Relaxed structures from a DFT study of an O vacancy near the interface of amorphous HfO2 on monolayer WSe2

They can include metastable forms and reference structures, such as a clean host or a free molecule. Learned potentials proposed many of the starting structures, and made any amorphous part.

A reaction's end (H10Hf50O103Se32W16), relaxed in r2SCAN+rVV10 under constraints:
211
Lattice="13.1978 0 0 0 11.4296 0 0 0 20.1295" pbc="T T T"
Se 8.661 0.65 1.548
Se 6.977 3.501 1.534
Se 8.648 6.393 1.532
Se 2.015 0.641 1.621
Se 5.316 0.672 1.6
Se 11.954 0.653 1.59
Se 0.385 3.502 1.585
Se 3.648 3.475 1.603
Se 10.324 3.499 1.551
Se 2.018 6.375 1.597
Se 5.287 6.369 1.555
Se 11.957 6.362 1.573
Se 0.386 9.227 1.593
Se 10.313 9.239 1.568
Se 3.646 9.268 1.608
Se 7.007 9.254 1.559
W 5.337 2.581 3.247
W 8.653 2.562 3.198
W 3.656 5.4 3.236
W 6.989 5.421 3.177
W 10.294 5.412 3.207
W 5.328 8.3 3.202
W 8.649 8.291 3.215
W 11.936 8.264 3.247
W 10.295 11.137 3.243
W 7.007 11.152 3.228
W 2.012 2.543 3.28
W 11.934 2.555 3.255
W 0.371 5.409 3.253
W 2.03 8.28 3.268
W 0.378 11.12 3.284
W 3.678 11.141 3.287
Se 5.335 6.376 4.824
Se 8.63 6.366 4.848
Se 5.375 0.685 4.928
Se 8.647 0.677 4.896
Se 11.922 0.658 4.934
Se 0.361 3.52 4.933
Se 3.667 3.51 4.917
Se 7.027 3.538 4.85
Se 10.27 3.523 4.892
Se 2.015 6.361 4.907
Se 11.913 6.359 4.915
Se 0.374 9.208 4.941
Se 3.703 9.217 4.927
Se 6.989 9.233 4.877
Se 10.283 9.226 4.909
Se 2.025 0.643 4.959
H 5.773 6.702 7.037
H 2.782 5.709 7.226
O 5.469 3.43 7.258
H 8.479 7.043 7.285
H 0.364 0.408 7.511
O 0.981 2.139 7.733
O 3.52 6.108 7.708
O 0.133 10.909 7.691
O 11.076 2.39 7.879
O 6.108 6.332 7.868
O 8.394 7.723 7.97
Hf 5.985 1.72 8.091
O 2.832 9.402 8.186
O 4.04 0.974 8.272
O 13.132 5.149 8.384
O 7.992 1.34 8.46
O 1.047 7.72 8.541
Hf 12.744 3.279 8.551
Hf 5.001 4.711 8.705
O 11.939 8.667 8.905
O 6.04 11.127 8.923
O 10.694 6.414 9.018
Hf 2.409 1.912 9.063
O 3.179 3.811 9.117
Hf 2.99 7.537 9.136
Hf 0.661 9.698 9.089
Hf 10.004 8.273 9.281
Hf 4.082 10.493 9.279
Hf 9.965 1.983 9.396
O 4.995 8.52 9.358
Hf 12.741 6.74 9.548
Hf 6.834 7.466 9.464
O 8.814 3.713 9.599
O 5.819 2.894 9.699
O 9.884 11.149 9.73
O 8.097 9.171 9.848
O 2.089 11.421 9.772
Hf 7.82 11.205 9.872
O 6.488 5.468 10.143
O 0.831 2.961 10.187
O 11.379 3.679 10.242
O 4.061 6.008 10.229
O 11.561 1.338 10.62
Hf 9.938 5.186 10.578
O 1.641 6.285 10.585
O 2.24 9.072 10.62
O 8.768 6.993 10.684
O 13.045 10.596 10.9
Hf 7.316 3.32 11.003
Hf 2.387 4.402 10.985
O 8.364 1.425 11.088
O 3.17 2.121 11.107
O 13.1 8.028 11.212
O 10.465 8.906 11.21
O 4.272 10.784 11.345
O 11.572 6.055 11.401
Hf 11.132 10.977 11.429
O 6.385 7.822 11.574
O 7.063 10.482 11.684
Hf 12.644 2.73 11.803
Hf 1.687 11.042 11.802
Hf 5.234 6.048 11.895
O 8.888 4.329 12.102
Hf 1.701 7.779 12.134
Hf 8.421 8.695 12.061
O 6.284 1.93 12.312
Hf 4.371 1.31 12.431
O 0.888 4.314 12.366
O 3.773 4.654 12.395
O 3.805 7.808 12.435
O 6.38 4.46 12.483
O 0.75 1.305 12.616
Hf 5.261 9.368 12.585
Hf 11.677 7.632 12.678
O 9.375 10.651 12.861
Hf 7.635 0.53 13.106
O 1.344 9.547 13.146
O 2.919 0.194 13.344
O 11.837 3.674 13.396
O 9.715 7.997 13.488
O 11.864 9.553 13.611
O 5.59 11.298 13.604
O 0.434 7.174 13.653
O 7.125 8.913 13.694
O 8.608 2.227 13.78
H 12.125 1.066 13.916
Hf 7.869 4.188 13.919
O 3.663 2.477 14
O 7.966 6.194 14.097
O 5.198 6.286 14.056
Hf 0.106 5.088 14.179
O 11.462 6.177 14.172
Hf 10.585 2.394 14.338
Hf 1.834 1.528 14.48
Hf 4.237 4.355 14.452
O 2.614 5.611 14.574
O 4.77 8.998 14.607
H 12.427 1.16 14.711
Hf 10.191 10.068 14.803
O 0.766 3.215 14.884
O 6.22 3.851 15.035
Hf 0.318 9.401 15.024
O 9.614 4.264 15.141
Hf 6.626 7.511 15.074
O 7.714 11.306 15.082
Hf 9.747 6.477 15.155
Hf 3.469 7.295 15.256
O 10.133 0.679 15.368
Hf 5.632 10.72 15.541
O 1.262 11.205 15.458
O 2.025 8.586 15.777
O 10.175 8.35 15.914
O 11.92 10.351 15.972
O 11.502 2.659 16.209
O 13.15 5.219 16.206
O 7.949 6.849 16.427
O 5.174 7.1 16.394
O 2.296 2.067 16.493
O 4.211 3.992 16.532
O 6.087 1.128 16.604
O 6.671 9.325 16.572
O 4.029 11.058 16.805
Hf 8.325 0.776 16.906
O 8.136 2.865 16.864
Hf 0.249 3.242 16.938
O 12.851 8.05 16.861
Hf 6.198 3.387 17.041
O 10.182 5.841 17.118
O 2.935 6.585 17.076
Hf 11.414 0.585 17.153
O 9.615 10.577 17.164
Hf 10.085 3.729 17.31
Hf 1.961 0.137 17.415
O 0.102 1.19 17.606
Hf 1.668 8.014 17.837
Hf 10.819 8.896 17.781
O 9.959 1.672 18.018
O 6.447 5.133 18.012
Hf 12.358 6.128 17.954
Hf 3.224 3.1 18.098
O 11.898 4.126 18.238
Hf 4.734 6.475 18.22
Hf 8.166 6.426 18.312
O 1.395 9.953 18.343
Hf 5.106 0.489 18.401
O 1.433 3.756 18.413
O 7.32 0.042 18.509
Hf 7.096 9.421 18.523
O 5.248 2.569 18.636
O 8.87 8.355 18.592
O 11.765 10.535 18.681
O 3.141 1.114 18.795
O 0.803 6.628 18.902
O 6.455 7.489 18.894
O 3.604 8.086 18.917
H 12.71 10.406 18.894
O 8.98 4.573 18.963
O 11.264 7.425 18.97
O 3.642 4.964 19.143
H 4.111 8.915 19.144
H 2.72 5.275 19.249
O 5.278 10.083 19.156
H 8.432 3.994 19.511

A reaction's end (H10Hf50O103Se32W16), relaxed in r2SCAN+rVV10:
211
Lattice="13.1978 0 0 0 11.4296 0 0 0 20.1295" pbc="T T T"
Se 6.984 3.462 1.544
Se 8.653 6.35 1.536
Se 2.023 0.602 1.627
Se 5.323 0.637 1.608
Se 8.666 0.613 1.554
Se 11.961 0.613 1.593
Se 3.657 3.439 1.613
Se 0.394 3.464 1.594
Se 10.328 3.46 1.558
Se 2.029 6.335 1.613
Se 5.294 6.327 1.565
Se 11.97 6.317 1.589
Se 0.395 9.187 1.599
Se 3.652 9.228 1.617
Se 7.011 9.215 1.564
Se 10.321 9.2 1.573
W 8.66 2.523 3.208
W 6.996 5.382 3.188
W 10.3 5.371 3.216
W 5.335 8.26 3.209
W 8.656 8.25 3.217
W 7.014 11.114 3.233
W 10.302 11.099 3.248
W 2.02 2.504 3.287
W 5.345 2.543 3.258
W 11.941 2.516 3.26
W 0.381 5.367 3.267
W 3.666 5.361 3.25
W 2.037 8.242 3.278
W 11.945 8.224 3.253
W 0.385 11.082 3.29
W 3.686 11.103 3.294
Se 5.346 6.339 4.836
Se 5.382 0.645 4.936
Se 8.654 0.636 4.903
Se 11.928 0.619 4.939
Se 0.367 3.477 4.942
Se 3.674 3.468 4.928
Se 7.034 3.498 4.863
Se 10.279 3.482 4.901
Se 2.021 6.325 4.919
Se 8.638 6.329 4.855
Se 11.919 6.32 4.924
Se 0.38 9.171 4.948
Se 3.713 9.179 4.932
Se 6.998 9.194 4.881
Se 10.289 9.187 4.913
Se 2.031 0.604 4.966
H 5.839 6.621 7.031
H 2.846 5.623 7.131
O 5.463 3.413 7.285
H 8.484 7.049 7.287
H 0.362 0.397 7.491
O 0.993 2.149 7.749
O 3.531 6.01 7.693
O 0.131 10.896 7.652
O 11.105 2.337 7.946
O 6.144 6.277 7.885
O 8.387 7.733 7.965
Hf 6.004 1.701 8.112
O 2.9 9.381 8.073
O 4.05 0.968 8.275
O 13.129 5.15 8.381
O 8.008 1.325 8.487
O 1.033 7.731 8.476
Hf 12.755 3.277 8.585
Hf 5.01 4.685 8.742
O 11.926 8.691 8.885
O 10.678 6.434 9.01
Hf 2.996 7.541 9.03
O 6.047 11.126 8.951
Hf 2.419 1.894 9.062
Hf 0.67 9.705 9.065
O 3.217 3.757 9.249
Hf 9.994 8.302 9.275
O 5.031 8.509 9.298
Hf 4.09 10.456 9.256
Hf 10.012 1.957 9.488
Hf 12.729 6.764 9.506
Hf 6.83 7.46 9.461
O 8.831 3.69 9.635
O 5.827 2.872 9.724
O 2.072 11.368 9.671
O 8.089 9.169 9.847
O 9.916 11.128 9.79
Hf 7.844 11.202 9.887
O 0.816 2.975 10.237
O 11.392 3.702 10.242
O 6.472 5.446 10.178
O 4.05 6.064 10.203
O 1.604 6.321 10.543
O 2.327 9.022 10.483
Hf 9.917 5.205 10.564
O 11.589 1.314 10.709
O 8.757 7.003 10.685
O 13.108 10.636 10.872
Hf 7.323 3.305 11.027
Hf 2.287 4.485 10.979
O 8.384 1.416 11.109
O 3.027 1.803 11.139
O 13.094 8.064 11.159
O 10.459 8.898 11.209
O 4.295 10.737 11.336
O 11.56 6.066 11.392
Hf 11.206 10.931 11.508
O 6.366 7.813 11.573
O 7.082 10.462 11.698
Hf 1.702 11.319 11.73
Hf 12.539 2.836 11.893
Hf 5.197 6.043 11.883
Hf 1.716 7.874 12.047
O 8.809 4.433 12.099
Hf 8.417 8.689 12.068
O 6.297 1.89 12.275
H 10.59 2.622 12.329
Hf 4.412 1.259 12.433
O 0.827 4.41 12.376
O 3.702 4.665 12.375
O 3.785 7.813 12.448
O 6.296 4.418 12.513
Hf 5.252 9.349 12.587
O 0.715 1.4 12.716
Hf 11.692 7.635 12.659
O 9.386 10.674 12.88
O 1.407 9.694 12.996
Hf 7.643 0.513 13.112
H 11.472 0.881 13.127
O 2.949 0.221 13.366
O 11.869 9.634 13.444
O 9.743 8.026 13.505
O 0.461 7.337 13.639
O 5.6 11.284 13.606
O 12.025 3.694 13.663
O 7.109 8.894 13.706
O 8.506 2.268 13.775
Hf 7.817 4.239 13.915
O 3.758 2.501 13.979
O 5.172 6.297 14.045
O 7.977 6.23 14.106
Hf 10.504 2.467 14.232
O 11.522 6.219 14.19
Hf 0.218 5.163 14.278
Hf 1.937 1.603 14.498
Hf 4.234 4.394 14.459
O 2.562 5.648 14.563
O 4.73 9.007 14.617
Hf 0.419 9.55 14.774
Hf 10.232 10.068 14.805
O 0.942 3.303 14.971
O 6.204 3.913 15.074
O 9.614 4.242 15.105
Hf 6.616 7.506 15.101
O 7.715 11.286 15.092
Hf 9.786 6.483 15.158
O 10.156 0.717 15.29
Hf 3.414 7.336 15.254
O 1.305 11.28 15.401
Hf 5.636 10.707 15.546
O 1.892 8.583 15.765
O 12.024 10.389 15.813
O 10.223 8.338 15.927
O 11.553 2.582 16.118
O 13.139 5.239 16.3
O 7.957 6.831 16.441
O 5.126 7.072 16.379
O 2.397 2.018 16.509
O 4.199 4.02 16.549
O 6.076 1.115 16.605
O 6.642 9.283 16.57
O 4.035 11.015 16.814
Hf 8.345 0.747 16.89
O 8.135 2.833 16.851
Hf 0.236 3.237 16.954
Hf 6.199 3.376 17.049
O 9.707 10.554 17.049
Hf 11.439 0.55 17.079
O 10.203 5.79 17.087
O 2.87 6.615 17.062
O 12.704 7.962 17.14
Hf 10.104 3.677 17.263
Hf 1.976 0.108 17.404
O 0.128 1.157 17.563
Hf 10.815 8.803 17.839
Hf 1.558 7.98 17.859
O 9.986 1.63 17.968
O 6.447 5.114 18.022
Hf 3.227 3.076 18.113
Hf 12.308 6.072 18.105
O 11.871 4.026 18.242
Hf 4.692 6.452 18.207
Hf 8.166 6.401 18.324
O 1.385 9.929 18.342
Hf 5.1 0.473 18.403
O 1.422 3.684 18.445
Hf 7.035 9.376 18.538
O 7.346 11.412 18.472
O 5.244 2.552 18.643
O 8.819 8.365 18.581
O 11.787 10.479 18.611
O 3.142 1.073 18.805
H 12.737 10.356 18.815
O 8.993 4.528 18.918
O 6.42 7.445 18.896
O 3.559 8.044 18.926
O 0.795 6.571 18.996
O 3.602 4.959 19.143
O 11.071 7.281 19.074
H 4.037 8.872 19.178
O 5.252 10.083 19.186
H 2.68 5.266 19.261
H 8.46 3.942 19.472

A reaction's end (H10Hf50O103Se32W16), relaxed in r2SCAN+rVV10:
211
Lattice="13.1978 0 0 0 11.4296 0 0 0 20.1295" pbc="T T T"
Se 8.668 0.628 1.545
Se 6.983 3.48 1.535
Se 8.656 6.374 1.535
Se 2.023 0.622 1.623
Se 11.962 0.632 1.588
Se 5.323 0.652 1.599
Se 0.394 3.482 1.59
Se 3.655 3.455 1.606
Se 10.332 3.48 1.551
Se 5.294 6.347 1.556
Se 11.965 6.341 1.576
Se 2.026 6.354 1.601
Se 0.394 9.206 1.594
Se 3.653 9.245 1.609
Se 7.013 9.231 1.56
Se 10.32 9.217 1.568
W 8.662 2.541 3.196
W 5.345 2.56 3.248
W 3.664 5.378 3.24
W 6.997 5.402 3.179
W 10.301 5.392 3.21
W 11.943 8.244 3.248
W 5.334 8.278 3.204
W 8.657 8.27 3.217
W 7.014 11.132 3.226
W 10.302 11.116 3.242
W 2.021 2.523 3.285
W 11.94 2.534 3.254
W 0.379 5.39 3.258
W 2.037 8.259 3.271
W 0.386 11.1 3.284
W 3.686 11.12 3.287
Se 7.039 3.516 4.847
Se 5.344 6.354 4.826
Se 11.928 0.636 4.933
Se 5.383 0.664 4.927
Se 8.654 0.656 4.894
Se 0.363 3.5 4.935
Se 3.678 3.488 4.922
Se 10.277 3.5 4.892
Se 2.023 6.341 4.912
Se 8.637 6.347 4.852
Se 11.919 6.341 4.917
Se 0.381 9.189 4.941
Se 3.711 9.196 4.929
Se 6.995 9.213 4.877
Se 10.29 9.207 4.91
Se 2.034 0.621 4.96
H 5.765 6.784 7.043
H 2.81 5.77 7.228
O 5.537 3.449 7.261
H 8.492 7.116 7.278
H 0.389 0.439 7.482
O 1.036 2.165 7.703
O 3.546 6.159 7.722
O 0.153 10.94 7.651
O 11.159 2.295 7.924
O 6.121 6.398 7.856
O 8.412 7.779 7.979
Hf 6.034 1.736 8.11
O 2.864 9.432 8.203
O 4.083 1 8.271
O 13.143 5.228 8.28
Hf 12.792 3.347 8.443
O 8.036 1.335 8.49
O 1.065 7.767 8.528
Hf 5.048 4.747 8.683
O 11.955 8.691 8.901
Hf 2.459 1.948 9.043
O 10.715 6.441 9.026
O 6.064 11.146 8.956
O 3.238 3.84 9.084
Hf 0.662 9.739 9.063
Hf 3.003 7.571 9.159
Hf 10.023 8.296 9.3
Hf 4.102 10.526 9.3
Hf 10.024 1.979 9.45
O 4.998 8.544 9.408
Hf 12.764 6.769 9.52
Hf 6.855 7.491 9.476
O 8.861 3.696 9.62
O 2.093 0.033 9.738
O 5.852 2.915 9.706
O 9.933 11.173 9.819
O 8.121 9.187 9.888
Hf 7.848 11.218 9.905
O 0.884 3.089 10.1
O 11.466 3.724 10.141
O 6.509 5.5 10.112
O 4.069 5.989 10.25
Hf 9.957 5.2 10.582
O 1.664 6.337 10.551
O 2.206 9.113 10.628
O 8.78 6.988 10.676
O 11.416 1.443 10.922
Hf 2.472 4.469 10.947
O 13.024 10.64 10.861
Hf 7.34 3.321 11.014
O 8.322 1.423 11.123
O 3.179 2.16 11.095
O 13.084 8.025 11.225
O 10.473 8.905 11.233
O 11.592 6.037 11.408
O 4.206 10.807 11.379
O 6.399 7.827 11.588
Hf 11.153 10.959 11.562
Hf 12.76 2.878 11.693
O 7.022 10.496 11.698
Hf 1.697 11.057 11.764
Hf 5.268 6.048 11.915
O 8.941 4.312 12.114
Hf 1.681 7.817 12.143
Hf 8.418 8.697 12.084
O 0.937 4.415 12.334
O 6.263 1.984 12.388
O 3.824 4.638 12.399
O 3.793 7.827 12.418
O 0.679 1.343 12.492
Hf 4.317 1.373 12.504
O 6.463 4.507 12.457
Hf 5.247 9.384 12.586
Hf 11.658 7.617 12.686
O 9.319 10.602 12.886
Hf 7.606 0.543 13.12
H 11.153 0.808 13.142
O 1.317 9.587 13.128
O 2.812 0.267 13.346
O 11.891 3.595 13.336
O 9.694 7.916 13.471
O 11.811 9.586 13.578
O 5.546 11.316 13.623
O 0.408 7.272 13.705
O 7.114 8.899 13.713
O 8.708 2.179 13.772
Hf 7.898 4.108 13.932
O 3.551 2.508 14.017
O 7.965 6.116 14.147
O 5.179 6.28 14.059
Hf 0.183 5.147 14.213
O 11.48 6.138 14.166
Hf 10.718 2.342 14.379
Hf 1.567 1.487 14.465
Hf 4.161 4.34 14.474
O 2.547 5.669 14.521
O 4.745 9.009 14.602
H 12.654 1.314 14.692
Hf 10.156 10.074 14.844
O 0.868 3.356 14.911
O 6.18 3.804 14.99
Hf 0.294 9.368 15.012
Hf 6.632 7.479 15.076
O 7.716 11.304 15.088
O 9.655 4.208 15.157
Hf 9.757 6.427 15.161
Hf 3.467 7.317 15.249
O 10.149 0.671 15.424
O 1.256 11.139 15.491
Hf 5.622 10.711 15.553
O 2.008 8.578 15.777
O 10.178 8.319 15.892
O 11.903 10.301 15.991
O 11.495 2.661 16.246
O 13.117 5.236 16.234
O 7.959 6.86 16.435
O 5.17 7.109 16.39
O 2.212 2.047 16.504
O 4.179 3.987 16.533
O 6.084 1.115 16.611
O 6.664 9.316 16.574
O 4.03 11.042 16.824
Hf 8.329 0.764 16.921
O 8.125 2.857 16.861
Hf 0.252 3.236 16.941
O 12.841 8.028 16.886
Hf 6.18 3.367 17.012
O 10.164 5.822 17.138
O 2.931 6.575 17.059
O 9.591 10.53 17.148
Hf 11.435 0.561 17.162
Hf 10.075 3.719 17.342
Hf 1.954 0.118 17.417
O 0.091 1.18 17.653
Hf 1.659 8.004 17.84
Hf 10.82 8.866 17.771
O 9.959 1.64 18.022
O 6.436 5.119 17.976
Hf 12.36 6.106 17.998
Hf 3.201 3.079 18.091
Hf 4.727 6.456 18.208
O 11.883 4.113 18.272
Hf 8.157 6.412 18.313
Hf 5.104 0.477 18.412
O 1.42 3.771 18.413
O 1.393 9.935 18.361
O 7.321 0.028 18.518
Hf 7.096 9.405 18.521
O 5.234 2.565 18.617
O 8.865 8.334 18.602
O 11.746 10.507 18.688
O 3.139 1.104 18.799
O 0.812 6.621 18.924
O 6.446 7.471 18.892
O 3.603 8.067 18.912
H 12.689 10.379 18.912
O 8.95 4.552 18.982
O 11.255 7.412 18.987
O 3.635 4.945 19.137
H 4.11 8.894 19.141
H 2.715 5.26 19.248
O 5.281 10.069 19.165
H 8.384 3.977 19.516

A reaction's end (H10Hf50O103Se32W16), relaxed in r2SCAN+rVV10:
211
Lattice="13.1978 0 0 0 11.4296 0 0 0 20.1295" pbc="T T T"
Se 6.99 3.486 1.545
Se 8.66 6.373 1.537
Se 2.03 0.626 1.629
Se 8.673 0.637 1.555
Se 11.968 0.638 1.594
Se 5.33 0.661 1.609
Se 0.4 3.488 1.595
Se 3.664 3.463 1.615
Se 10.335 3.484 1.559
Se 11.976 6.341 1.591
Se 2.035 6.359 1.614
Se 5.299 6.35 1.566
Se 0.402 9.211 1.601
Se 7.017 9.238 1.565
Se 10.328 9.224 1.574
Se 3.659 9.252 1.618
W 8.666 2.547 3.209
W 7.002 5.405 3.189
W 10.307 5.395 3.217
W 5.342 8.284 3.21
W 8.663 8.274 3.218
W 7.02 11.138 3.234
W 10.308 11.123 3.249
W 2.026 2.528 3.288
W 11.947 2.54 3.261
W 5.352 2.566 3.259
W 0.388 5.391 3.269
W 3.672 5.385 3.252
W 11.951 8.248 3.255
W 2.044 8.266 3.279
W 0.391 11.106 3.291
W 3.693 11.127 3.295
Se 5.352 6.364 4.837
Se 11.934 0.642 4.94
Se 5.389 0.668 4.937
Se 8.66 0.66 4.904
Se 0.374 3.501 4.944
Se 3.68 3.492 4.929
Se 7.04 3.522 4.865
Se 10.285 3.506 4.902
Se 2.028 6.35 4.92
Se 11.926 6.344 4.925
Se 8.644 6.353 4.856
Se 0.386 9.195 4.949
Se 3.719 9.203 4.933
Se 7.004 9.217 4.882
Se 10.295 9.21 4.914
Se 2.038 0.627 4.968
H 5.835 6.627 7.033
H 2.842 5.625 7.137
O 5.463 3.42 7.286
H 8.478 7.059 7.286
H 0.36 0.405 7.493
O 0.989 2.157 7.75
O 3.529 6.015 7.694
O 0.127 10.904 7.655
O 11.102 2.345 7.947
O 6.141 6.284 7.887
O 8.383 7.741 7.966
Hf 6.001 1.708 8.113
O 2.898 9.388 8.073
O 4.047 0.976 8.276
O 13.126 5.158 8.383
O 8.005 1.332 8.488
O 1.03 7.739 8.476
Hf 12.751 3.284 8.586
Hf 5.007 4.692 8.743
O 11.923 8.698 8.886
O 10.675 6.441 9.011
Hf 2.994 7.549 9.03
O 6.044 11.133 8.953
Hf 2.416 1.901 9.063
Hf 0.667 9.712 9.067
O 3.214 3.764 9.249
Hf 9.991 8.31 9.277
O 5.028 8.516 9.298
Hf 4.087 10.463 9.257
Hf 10.008 1.965 9.489
Hf 12.726 6.772 9.507
Hf 6.827 7.467 9.462
O 8.828 3.697 9.636
O 5.823 2.878 9.726
O 2.07 11.375 9.672
O 8.086 9.177 9.849
O 9.912 11.136 9.792
Hf 7.841 11.21 9.888
O 0.813 2.982 10.239
O 11.389 3.71 10.243
O 6.47 5.452 10.18
O 4.048 6.072 10.204
O 1.602 6.328 10.543
O 2.325 9.029 10.483
Hf 9.914 5.213 10.566
O 11.586 1.321 10.71
O 8.754 7.011 10.686
O 13.105 10.644 10.873
Hf 7.319 3.313 11.028
Hf 2.283 4.492 10.98
O 8.381 1.424 11.11
O 3.024 1.81 11.14
O 13.091 8.072 11.16
O 10.456 8.906 11.21
O 4.293 10.744 11.337
O 11.557 6.074 11.393
Hf 11.203 10.939 11.509
O 6.363 7.821 11.574
O 7.079 10.47 11.699
Hf 1.7 11.327 11.732
Hf 12.535 2.843 11.895
Hf 5.194 6.051 11.884
Hf 1.714 7.881 12.048
O 8.806 4.441 12.1
Hf 8.414 8.697 12.07
O 6.294 1.898 12.277
H 10.587 2.63 12.331
Hf 4.41 1.267 12.433
O 0.824 4.417 12.377
O 3.698 4.674 12.376
O 3.782 7.821 12.45
O 6.291 4.426 12.516
Hf 5.249 9.357 12.588
O 0.712 1.408 12.717
Hf 11.69 7.644 12.66
O 9.383 10.682 12.882
O 1.405 9.702 12.996
Hf 7.64 0.521 13.114
H 11.47 0.89 13.128
O 2.946 0.229 13.367
O 11.866 9.643 13.445
O 9.741 8.034 13.506
O 0.459 7.344 13.64
O 5.597 11.292 13.607
O 12.022 3.703 13.664
O 7.107 8.902 13.708
O 8.503 2.277 13.777
Hf 7.814 4.248 13.916
O 3.755 2.509 13.98
O 5.169 6.306 14.046
O 7.974 6.239 14.107
Hf 10.501 2.475 14.233
O 11.519 6.228 14.191
Hf 0.214 5.171 14.279
Hf 1.934 1.612 14.499
Hf 4.232 4.402 14.46
O 2.56 5.655 14.565
O 4.727 9.016 14.618
Hf 0.416 9.559 14.775
Hf 10.23 10.077 14.806
O 0.938 3.311 14.972
O 6.202 3.923 15.076
O 9.611 4.251 15.106
Hf 6.613 7.515 15.102
O 7.713 11.294 15.093
Hf 9.783 6.492 15.159
O 10.154 0.725 15.29
Hf 3.412 7.344 15.255
O 1.303 11.288 15.402
Hf 5.633 10.716 15.547
O 1.889 8.591 15.765
O 12.022 10.398 15.815
O 10.221 8.347 15.928
O 11.55 2.591 16.119
O 13.136 5.248 16.301
O 7.954 6.841 16.442
O 5.124 7.081 16.381
O 2.396 2.027 16.509
O 4.197 4.029 16.55
O 6.073 1.124 16.606
O 6.639 9.293 16.572
O 4.033 11.024 16.815
Hf 8.342 0.756 16.891
O 8.133 2.842 16.852
Hf 0.232 3.247 16.955
O 9.704 10.563 17.05
Hf 11.436 0.559 17.08
Hf 6.197 3.386 17.051
O 10.2 5.799 17.088
O 2.868 6.625 17.064
O 12.701 7.971 17.141
Hf 10.101 3.686 17.265
Hf 1.974 0.117 17.404
O 0.126 1.166 17.563
Hf 10.812 8.812 17.84
Hf 1.555 7.989 17.86
O 9.983 1.639 17.969
O 6.445 5.124 18.024
Hf 3.225 3.086 18.113
Hf 12.305 6.081 18.106
O 11.869 4.035 18.244
Hf 4.69 6.463 18.209
Hf 8.164 6.411 18.325
O 1.382 9.939 18.343
Hf 5.098 0.483 18.404
O 1.42 3.694 18.445
Hf 7.033 9.386 18.539
O 7.344 11.423 18.474
O 5.241 2.562 18.645
O 8.817 8.376 18.582
O 11.784 10.489 18.612
O 3.14 1.083 18.806
H 12.735 10.366 18.816
O 8.991 4.538 18.919
O 6.418 7.455 18.898
O 3.556 8.054 18.928
O 0.792 6.579 18.997
O 3.6 4.968 19.144
O 11.068 7.29 19.075
H 4.034 8.882 19.181
O 5.25 10.094 19.188
H 2.678 5.276 19.262
H 8.457 3.953 19.474
